First-principles data

- Si(110) surface with each topmost Si atom bonded to one H atom, etch step (*Si)(*SiH)2Si• + BCl3(g) → (*Si)(*SiH)2SiCl + BCl2(g) (the dangling bond taking Cl from BCl3), 1.25 nm² cell: r²SCAN+rVV10 change in surface-normal dipole per cell at the TS vs. the pre-reaction surface (outward positive) -0.43 e Å, transition-state Hirshfeld charge of the reacting silicon atom 0.09 e, transition-state Hirshfeld charge of the reacting boron atom 0.04 e, transition-state Hirshfeld charge of the reacting chlorine atom 0.02 e, change in supercell dipole along the outward surface normal, from the pre-reaction surface to the post-reaction surface free of gaseous products -0.10 e Å